hafnium cobalt aluminum boride (Hf2Co5AlB2) (space group P4/mbm); r²SCAN; partial DOS of Hf 5d states at EF per eV and Hf atom 0.23; partial DOS of Co 3d states at EF per eV and Co atom 0.31; partial DOS of Al 3p states at EF per eV and Al atom 0.11; partial DOS of B 2p states at EF per eV and B atom 0.10